amorphous Al2O3 with 7.2 OH per nm², MoCl5 adsorbed on a full inhibitor layer of butanoic acid (bound by nPrCOOH + OH* → C4H7O2* + H2O; 4.5 per nm²), 1.11 nm² cell; rev-vdW-DF2//r²SCAN+rVV10 (remark: not checked against measurements; one patch of a glass that a learned potential made; the slab has a lower form); molecular adsorption energy (negative if bound): -0.52 eV
OH-terminated amorphous SiO$_{2}$ (4.1 OH nm⁻²), tetraisopropoxohafnium adsorbed on a full inhibitor layer of bis(dimethylamino)dimethylsilane (bound by SiMe2(NMe2)2 + H* → SiC4H12N* + C2H7N; 2.1 per nm²), surface cell area 1.45 nm²; optB88-vdW//r²SCAN+rVV10 (remark: not checked against measurements; one patch of a glass that a learned potential made; the slab has a lower form); molecular adsorption energy (negative if bound): -1.30 eV